Simulation summary

a 4-atom Ru cluster on Si(111), with one CH3 on each top Si atom, lowest form found, unreacted with the surface / HSE06+D3(BJ)//r²SCAN+rVV10 (remark: the same calculation in r2SCAN+rVV10 missed its lab check; may include a change of the surface itself; an atom lies within the surface; the lowest form lies wholly beneath the top layer; the flat form isn't level) / cohesive energy per atom of the adsorbed cluster, including its bonding to the surface, vs. free atoms (positive = bound): 5.48 eV / dissociation energy into adsorbed 2-atom and 2-atom clusters: 2.72 eV
SiO$_{2}$(101)-supported Sb_6 (α-cristobalite phase, 2.4 –OSiMe3 and 2.4 –OH per nm² of surface), most stable cluster geometry obtained, surface reaction not included / HSE06+D3(BJ)//r²SCAN+rVV10 (remark: the same calculation in r2SCAN+rVV10 missed its lab check; may include a change of the surface itself) / cohesive energy per atom of the adsorbed cluster, including its bonding to the surface, vs. free atoms (positive = bound): 2.44 eV / dissociation energy into adsorbed 4-atom and 2-atom clusters: 1.45 eV
Nb6 cluster on Ir(111), most stable cluster geometry obtained, surface reaction not included / GGA-PBEsol (remark: the same calculation in r2SCAN+rVV10 missed its lab check; the program warned about an electronic state) / cohesive energy per atom of the adsorbed cluster, including its bonding to the surface, vs. free atoms (positive = bound): 7.52 eV
Mn_5 cluster on a 1T-PtSe$_{2}$ monolayer, most stable cluster geometry obtained, surface reaction not included / GGA-PBEsol (remark: the same calculation in r2SCAN+rVV10 missed its lab check; rests on an intact structure that is metastable against reacting with the surface; a lower structure may have been missed; the flat form isn't level) / cohesive energy per atom of the adsorbed cluster, including its bonding to the surface, vs. free atoms (positive = bound): 2.56 eV
Nb6 cluster on Rh(111), most stable cluster geometry obtained, surface reaction not included / GGA-PBEsol (remark: the same calculation in r2SCAN+rVV10 missed its lab check; the program warned about an electronic state) / cohesive energy per atom of the adsorbed cluster, including its bonding to the surface, vs. free atoms (positive = bound): 7.44 eV
Nb_4 cluster on graphene, most stable cluster geometry obtained, surface reaction not included / GGA-PBEsol (remark: the same calculation in r2SCAN+rVV10 missed its lab check; the program warned about an electronic state) / cohesive energy per atom of the adsorbed cluster, including its bonding to the surface, vs. free atoms (positive = bound): 4.71 eV
Nb_4 supported on non-terminated Ge(100) with a p(2×2) buckled-dimer structure, most stable cluster geometry obtained, surface reaction not included / rev-vdW-DF2 (remark: the same calculation in r2SCAN+rVV10 missed its lab check; an atom lies within the surface; the program warned about an electronic state; the flat form isn't level) / cohesive energy per atom of the adsorbed cluster, including its bonding to the surface, vs. free atoms (positive = bound): 6.55 eV
Sn_2 cluster on the clean TiC(100) surface, most stable cluster geometry obtained, surface reaction not included / GGA-PBEsol (remark: the same calculation in r2SCAN+rVV10 missed its lab check; the program warned about an electronic state) / cohesive energy per atom of the adsorbed cluster, including its bonding to the surface, vs. free atoms (positive = bound): 3.68 eV
Ni_4 on clean rutile TiO$_{2}$(110), most stable cluster geometry obtained, surface reaction not included / rev-vdW-DF2 (remark: the same calculation in r2SCAN+rVV10 missed its lab check; the program warned about an electronic state; depends on the slab's thickness) / cohesive energy per atom of the adsorbed cluster, including its bonding to the surface, vs. free atoms (positive = bound): 3.25 eV
monolayer MoTe$_{2}$ with an adsorbed Mo_2 cluster, most stable cluster geometry obtained, surface reaction not included / r²SCAN+rVV10 (remark: this method missed its lab check; the cluster lies on the sheet's other side; rests on an intact structure that is metastable against reacting with the surface) / cohesive energy per atom of the adsorbed cluster, including its bonding to the surface, vs. free atoms (positive = bound): 2.14 eV
Sb_2 on Ru(0001) with every fcc hollow filled by H, most stable cluster geometry obtained, surface reaction not included / GGA-PBEsol (remark: the same calculation in r2SCAN+rVV10 missed its lab check) / cohesive energy per atom of the adsorbed cluster, including its bonding to the surface, vs. free atoms (positive = bound): 3.70 eV
6-atom platinum cluster on oxygen-covered W(110) (1/2 monolayer, three-fold hollows, 2×1), most stable cluster geometry obtained, surface reaction not included / GGA-PBEsol (remark: the same calculation in r2SCAN+rVV10 missed its lab check; a larger cell may hold a lower, longer shape; rests on an intact structure that is metastable against reacting with the surface; the program warned about an electronic state) / cohesive energy per atom of the adsorbed cluster, including its bonding to the surface, vs. free atoms (positive = bound): 5.64 eV